PBEsol on HSE06 geometries predicts that a complex of a Mg dopant on a Ga site and a Mn dopant on a Ga site in wurtzite gallium mononitride [P6₃mc, #186] (charge 0, spin 3/2, about Cs symmetry, nucleus: Mn with 4 N at 1.81 to 1.94 Å, part of the defect and with the most spin) (remark: transition-metal guests' couplings missed their lab check; the orbital term is left out, and may be large) has a ⁵⁵Mn Fermi contact parameter of -83.9 MHz and a ⁵⁵Mn anisotropic hyperfine coupling b (A∥ = a + 2b) of -38.7 MHz.